Computed values

reaction Al(CH3CH(CH2)CH3)2(Cp)* → Al(CH3CH(CH2)CH3)(Cp)* + CH3CH(CH2)CH3* on Al-terminated θ-CuAl2(001) by harmonic transition-state theory on r2SCAN+rVV10//rev-vdW-DF2 (remark: the same calculation in rev-vdW-DF2 missed its lab check on barriers) → log10 of the forward rate constant in s⁻¹ at 200 °C 8.0, log10 of the forward rate constant in s⁻¹ at 300 °C 9.0, log10 of the forward rate constant in s⁻¹ at 400 °C 9.6, log10 of the reactive sticking coefficient at 300 °C -0.1
reaction of Al(CH3CH(CH2)CH3)3I* with TaI4* to form Al(CH3CH(CH2)CH3)2I* and Ta(CH3CH(CH2)CH3)I4* on aluminum-terminated Al3Ta(110) by harmonic transition-state theory on r2SCAN+rVV10//rev-vdW-DF2 (remark: the same calculation in rev-vdW-DF2 missed its lab check on barriers; a lower path, on which other bonds change too, may exist; further bonds break past the saddle) → lg(kf/s⁻¹) at 200 °C, site-normalised, unit coverages -14.3, lg(kf/s⁻¹) at 300 °C, site-normalised, unit coverages -9.6, lg(kf/s⁻¹) at 400 °C, site-normalised, unit coverages -6.4, log10 of the reverse rate constant in s⁻¹ at 300 °C, per site at unit coverages -3.4
the reaction chain-C6* → CCCC* + C2* on Si-terminated TaSi2(10-12), chain-C6: a chain of bare carbon atoms by harmonic transition-state theory on r2SCAN+rVV10//rev-vdW-DF2 (remark: the same calculation in rev-vdW-DF2 missed its lab check on barriers) → log10 of the forward rate constant in s⁻¹ at 200 °C -0.6, log10 of the forward rate constant in s⁻¹ at 300 °C 1.9, log10 of the forward rate constant in s⁻¹ at 400 °C 3.7, log10 of the reverse rate constant in s⁻¹ at 300 °C, per site at unit coverages 1.4
reaction RuCp(CO)2* → Ru(CO)2* + (Cp)* on Ru(10-15) by harmonic transition-state theory on RPBE//rev-vdW-DF2 → log10 of the forward rate constant in s⁻¹ at 200 °C 8.0, log10 of the forward rate constant in s⁻¹ at 300 °C 8.8, log10 of the forward rate constant in s⁻¹ at 400 °C 9.4, log10 of the reverse rate constant in s⁻¹ at 300 °C, per site at unit coverages 6.1
the reaction RhO(chd)* → RhO* + chd* on Rh(111), chd: 1,3-cyclohexadiene by harmonic transition-state theory on RPBE//rev-vdW-DF2 (remark: DFT didn't follow the whole path) → log10 of the forward rate constant in s⁻¹ at 200 °C -0.9, log10 of the forward rate constant in s⁻¹ at 300 °C 1.3, log10 of the forward rate constant in s⁻¹ at 400 °C 2.8, log10 of the reverse rate constant in s⁻¹ at 300 °C, per site at unit coverages 7.9
reaction HCOOH* → HCO* + OH* on Mo(110) precovered with 1.7 PhEt per nm², 1.75 nm² cell, PhEt: ethylbenzene by harmonic transition-state theory on r2SCAN+rVV10//rev-vdW-DF2 (remark: the same calculation in rev-vdW-DF2 missed its lab check on clean surfaces' barriers; the search may have missed a lower arrangement of the layer) → log10 of the forward rate constant in s⁻¹ at 200 °C 9.6, log10 of the forward rate constant in s⁻¹ at 300 °C 10.3, log10 of the forward rate constant in s⁻¹ at 400 °C 10.8, log10 of the reverse rate constant in s⁻¹ at 300 °C, per site at unit coverages -3.5
O atom transfer from adsorbed MoO2Br2 to the Si-terminated (112) surface of tetragonal MoSi2, leaving MoOBr2* by harmonic transition-state theory on optB88-vdW//rev-vdW-DF2 (remark: the same calculation in rev-vdW-DF2 missed its lab check on barriers) → log10 of the forward rate constant in s⁻¹ at 200 °C 8.9, log10 of the forward rate constant in s⁻¹ at 300 °C 9.6, log10 of the forward rate constant in s⁻¹ at 400 °C 10.0, log10 of the reverse rate constant in s⁻¹ at 300 °C, per site at unit coverages 5.3, log10 of the reactive sticking coefficient at 300 °C 0.0
the reaction SiN(CH3)2* + H* → HN(CH3)2* + Si* on Si-terminated Mo3Si(110) by harmonic transition-state theory on RPBE//rev-vdW-DF2 → lg(kf/s⁻¹) at 200 °C, site-normalised, unit coverages 1.6, lg(kf/s⁻¹) at 300 °C, site-normalised, unit coverages 3.7, lg(kf/s⁻¹) at 400 °C, site-normalised, unit coverages 5.2, log10 of the reverse rate constant in s⁻¹ at 300 °C, per site at unit coverages 0.6
CH3* dissociation to CH2* + H* on the (110) face of the γ phase of TiAl, Al-terminated by harmonic transition-state theory on rev-vdW-DF2 (remark: this method missed its lab check on barriers) → log10 of the forward rate constant in s⁻¹ at 200 °C 3.2, log10 of the forward rate constant in s⁻¹ at 300 °C 4.7, log10 of the forward rate constant in s⁻¹ at 400 °C 5.7, log10 of the reverse rate constant in s⁻¹ at 300 °C, per site at unit coverages -0.7
CH3CN(a) → CH2CN(a) + H(a) on the Cu(111) facet by harmonic transition-state theory on r2SCAN+rVV10//rev-vdW-DF2 (remark: the same calculation in rev-vdW-DF2 missed its lab check on barriers) → log10 of the forward rate constant in s⁻¹ at 200 °C 1.2, log10 of the forward rate constant in s⁻¹ at 300 °C 3.2, log10 of the forward rate constant in s⁻¹ at 400 °C 4.5, log10 of the reverse rate constant in s⁻¹ at 300 °C, per site at unit coverages 6.0, log10 of the reactive sticking coefficient at 300 °C -6.6
cyclo[CCH2CH2CHCHCH2CH2CH](ads) + O(ads) → cyclo[CCH2CH2CCHCH2CH2CH](ads) + OH(ads) on Ir(211) by harmonic transition-state theory on rev-vdW-DF2 (remark: this method missed its lab check on barriers) → lg(kf/s⁻¹) at 200 °C, site-normalised, unit coverages -3.4, lg(kf/s⁻¹) at 300 °C, site-normalised, unit coverages -0.5, lg(kf/s⁻¹) at 400 °C, site-normalised, unit coverages 1.6, log10 of the reverse rate constant in s⁻¹ at 300 °C, per site at unit coverages -1.1
reaction Co(tmeda)* → Co* + tmeda* on Co/Si-terminated CoSi(100), tmeda: tetramethylethylenediamine by harmonic transition-state theory on r2SCAN+rVV10//rev-vdW-DF2 (remark: the same calculation in rev-vdW-DF2 missed its lab check on barriers; the energy of spin polarization is rev-vdW-DF2's; may be too high, as its change with spin is borrowed; DFT didn't follow the whole path; the slab's lower magnetic state isn't used) → log10 of the forward rate constant in s⁻¹ at 200 °C -4.3, log10 of the forward rate constant in s⁻¹ at 300 °C -1.4, log10 of the forward rate constant in s⁻¹ at 400 °C 0.6, log10 of the reverse rate constant in s⁻¹ at 300 °C, per site at unit coverages 3.9
the reaction TaCl5* + H* → TaCl4* + HCl* on N-terminated ε-TaN(10-11) by harmonic transition-state theory on optB88-vdW//rev-vdW-DF2 (remark: the same calculation in rev-vdW-DF2 missed its lab check on barriers; a much lower path may exist; probably too high; only an estimate, as no saddle converged; a reactant or product has no intact minimum) → lg(kf/s⁻¹) at 200 °C, site-normalised, unit coverages -10.6, lg(kf/s⁻¹) at 300 °C, site-normalised, unit coverages -6.3, lg(kf/s⁻¹) at 400 °C, site-normalised, unit coverages -3.2
the reaction SiHCl2* → SiHCl* + Cl* on Si-terminated IrSi(011) (axes b < a < c) by harmonic transition-state theory on optB88-vdW//rev-vdW-DF2 (remark: the same calculation in rev-vdW-DF2 missed its lab check on barriers) → log10 of the forward rate constant in s⁻¹ at 200 °C 12.0, log10 of the forward rate constant in s⁻¹ at 300 °C 12.2, log10 of the forward rate constant in s⁻¹ at 400 °C 12.2, log10 of the reverse rate constant in s⁻¹ at 300 °C, per site at unit coverages 8.3
adsorbed TiF4 + adsorbed H → adsorbed TiF3 + adsorbed HF on Si-terminated C54-TiSi2(111) by harmonic transition-state theory on RPBE//rev-vdW-DF2 (remark: the saddle is only one stage's, and another may be higher; DFT didn't follow the whole path) → lg(kf/s⁻¹) at 200 °C, site-normalised, unit coverages -5.6, lg(kf/s⁻¹) at 300 °C, site-normalised, unit coverages -2.4, lg(kf/s⁻¹) at 400 °C, site-normalised, unit coverages -0.2, log10 of the reverse rate constant in s⁻¹ at 300 °C, per site at unit coverages 7.0
CNH2* → NH2* + C* on Al/Rh-terminated RhAl(110) by harmonic transition-state theory on rev-vdW-DF2 (remark: this method missed its lab check on barriers) → log10 of the forward rate constant in s⁻¹ at 200 °C -3.9, log10 of the forward rate constant in s⁻¹ at 300 °C -0.9, log10 of the forward rate constant in s⁻¹ at 400 °C 1.2, log10 of the reverse rate constant in s⁻¹ at 300 °C, per site at unit coverages 7.1
reaction Ni(acac)* + H* → Ni* + Hacac* on Ni(111), Hacac: acetylacetone (enol), acac: acetylacetonate by harmonic transition-state theory on rev-vdW-DF2 (remark: this method missed its lab check on barriers; the saddle is only one stage's, and another may be higher; DFT didn't follow the whole path) → lg(kf/s⁻¹) at 200 °C, site-normalised, unit coverages -2.5, lg(kf/s⁻¹) at 300 °C, site-normalised, unit coverages -0.1, lg(kf/s⁻¹) at 400 °C, site-normalised, unit coverages 1.7, log10 of the reverse rate constant in s⁻¹ at 300 °C, per site at unit coverages 8.8
reaction Pt(CH2)(CH3)2(Cp)* → Pt(CH3)2(Cp)* + CH2* on Si-terminated PtSi(011) (axes b < a < c) by harmonic transition-state theory on rev-vdW-DF2 (remark: this method missed its lab check on barriers) → log10 of the forward rate constant in s⁻¹ at 200 °C 2.1, log10 of the forward rate constant in s⁻¹ at 300 °C 4.1, log10 of the forward rate constant in s⁻¹ at 400 °C 5.5, log10 of the reverse rate constant in s⁻¹ at 300 °C, per site at unit coverages 5.2
the reaction Ir(cyclo[C(CHCH3)CHCHCHCH])(cod)* → Ir(cod)* + cyclo[C(CHCH3)CHCHCHCH]* on Al/Ir-terminated IrAl(110), cod: 1,5-cyclooctadiene by harmonic transition-state theory on r2SCAN+rVV10//rev-vdW-DF2 (remark: the same calculation in rev-vdW-DF2 missed its lab check on barriers) → log10 of the forward rate constant in s⁻¹ at 200 °C 12.7, log10 of the forward rate constant in s⁻¹ at 300 °C 12.9, log10 of the forward rate constant in s⁻¹ at 400 °C 13.0, log10 of the reverse rate constant in s⁻¹ at 300 °C, per site at unit coverages 2.5
the reaction Al(N(CH3)2)3Cl* → Al(N(CH3)2)3* + Cl* on Al-terminated Al3Ti(110) by harmonic transition-state theory on RPBE//rev-vdW-DF2 → log10 of the forward rate constant in s⁻¹ at 200 °C 8.1, log10 of the forward rate constant in s⁻¹ at 300 °C 9.2, log10 of the forward rate constant in s⁻¹ at 400 °C 9.9, log10 of the reverse rate constant in s⁻¹ at 300 °C, per site at unit coverages 4.3
reaction chain-C6* → CCCCC* + C* on Si-terminated tetragonal WSi2(112), chain-C6: a chain of bare carbon atoms by harmonic transition-state theory on r2SCAN+rVV10//rev-vdW-DF2 (remark: the same calculation in rev-vdW-DF2 missed its lab check on barriers; the surface itself rearranges; only an estimate, as no saddle converged) → log10 of the forward rate constant in s⁻¹ at 200 °C -7.3, log10 of the forward rate constant in s⁻¹ at 300 °C -3.6, log10 of the forward rate constant in s⁻¹ at 400 °C -1.0, log10 of the reverse rate constant in s⁻¹ at 300 °C, per site at unit coverages 2.3
the reaction Ru(C2H4)Cl(CO)3* → RuCl(CO)3* + C2H4* on Al-terminated RuAl(100) by harmonic transition-state theory on RPBE//rev-vdW-DF2 (remark: further bonds break past the saddle) → log10 of the forward rate constant in s⁻¹ at 200 °C 9.2, log10 of the forward rate constant in s⁻¹ at 300 °C 10.1, log10 of the forward rate constant in s⁻¹ at 400 °C 10.7, log10 of the reverse rate constant in s⁻¹ at 300 °C, per site at unit coverages 2.2
decomposition of adsorbed CH2C(CH2)N to adsorbed CH2CN and adsorbed CH2 on Ni/Si-terminated NiSi(111) by harmonic transition-state theory on optB88-vdW//rev-vdW-DF2 (remark: the same calculation in rev-vdW-DF2 missed its lab check on barriers; the surface itself rearranges) → log10 of the forward rate constant in s⁻¹ at 200 °C -7.6, log10 of the forward rate constant in s⁻¹ at 300 °C -4.0, log10 of the forward rate constant in s⁻¹ at 400 °C -1.4, log10 of the reverse rate constant in s⁻¹ at 300 °C, per site at unit coverages -2.0
H scission step SiHOC(CH3)(CHC(CH3)(O))* → SiOC(CH3)(CHC(CH3)(O))* + H* on the Si termination of CoSi2(111) by harmonic transition-state theory on optB88-vdW//rev-vdW-DF2 (remark: the same calculation in rev-vdW-DF2 missed its lab check on barriers) → log10 of the forward rate constant in s⁻¹ at 200 °C 2.7, log10 of the forward rate constant in s⁻¹ at 300 °C 4.6, log10 of the forward rate constant in s⁻¹ at 400 °C 5.9, log10 of the reverse rate constant in s⁻¹ at 300 °C, per site at unit coverages 5.6